First-principles data

r2SCAN+rVV10 predicts that a surface Mo atom (bonded to O and 10 Mo, and to Cl of the adsorbate; 1.1 Å below the adsorbate-free surface's top heavy atom; one of 4 alike) beside the adsorbed product of the step TiCl4 → TiCl3* + Cl* on 0.5 ML O(3-fold hollow)/Mo(110)-(2×1) (surface coverage 0.89 nm⁻²) (remark: the product may have lower forms) has a Mo-O bond distance of 2.39 Å, a smallest bonded Mo–Mo distance of 2.58 Å, a d_max(Mo–Mo) of 3.27 Å and a Mo–Cl(ads) bond length of 2.52 Å.
r2SCAN+rVV10 gives a Mo atom (bonded to O and 4 Cl, and to O of the surface) of intact adsorbed MoOCl4 on hydroxylated (-111) surface of monoclinic HfO2 with 2.3 terminal and 2.3 bridging OH groups per nm² (surface coverage 0.76 nm⁻²) (remark: partly dissociated, with a bond stretched by over 18%; a bond of the surface opens) a Mo-O bond distance of 1.67 Å, a smallest bond length d(Mo–Cl) of 2.30 Å, a Mo-Cl bond length (max) of 2.77 Å, a Mo–O bond length to the surface of 1.84 Å and a vertical distance above the highest heavy atom of the adsorbate-free surface of 1.2 Å.